{"formula": "Cr₂SiO₆", "sg": "P4₂/mnm", "xc": "DFT-PBE", "formation energy [eV/atom]": -2.10}
{"formula": "Fe₂SeS₃", "sg": "Pm", "xc": "DFT-r2SCAN", "clamped-ion permittivity ε∞ computed with the r2SCAN functional": 16.24}